According to r2SCAN, the (10-10) surface of BaReH₉ (space group No. 194) (H-terminated, with 4 H, Re and 2 H beneath, from the bulk band edges) has an EA of 3.42 eV.
At the r2SCAN with HSE06 band edges level, Zn on Hg's site in HgZn2S3 (space group Fdd2) (in the growth that favours it most) shows a defect formation energy with EF halfway between the VBM and CBM of -0.05 eV.
According to r2SCAN, the (2 1 0) surface of cubic perovskite SrNbO₃ (space group No. 221) (terminated by a half-occupied layer of SrO, with NbO₂ beneath) has a specific surface energy of 1.48 J/m^2.
According to HSE06, the S(N) defect in YSc₅N₆ (space group No. 12) (on the 4i (0.26, 0, 0.74) site) (remark: further charges may be stable) has a transition level ε(+/0) measured from the VBM of 0.95 eV and a transition level ε(+/0) measured down from the CBM of 0.00 eV.
According to r2SCAN, the (1 0 0) surface of Y₅Pd₂In₄ (space group No. 55) (Y-terminated, with In beneath) has a specific surface energy of 1.29 J/m^2.
At the r2SCAN with HSE06 band edges level, interstitial H in monoclinic ZrO2 (space group P21/c) shows a transition level ε(+/-) measured from the VBM of 3.91 eV and a transition level ε(+/-) measured down from the CBM of 1.30 eV.
According to r2SCAN+rVV10, the (10-14) surface of BiInTe2 (space group R-3m) (ending in BiInTe2 over BiInTe2) has an isotropic surface stress f (tensile positive) of 0.0 N/m.
At the r2SCAN level, the (001) surface of Sr3Ge2B6O16 (space group P-1) (ending in half a plane of O over GeO, half a plane of O and BO) shows a specific surface energy of 1.52 J/m^2.